r2SCAN+rVV10 predicts that tetrakis(ethylmethylamido)hafnium adsorbed on Si(100)-(2×1) with Cl-Si-Si-Cl surface dimers (one Cl per dimer atom) (in-plane cell area 1.18 nm²) (remark: an electron probably moves on adsorption; crowded by its periodic images) has a minimum interatomic distance between H of the adsorbed molecule and Cl of the substrate surface of 2.82 Å.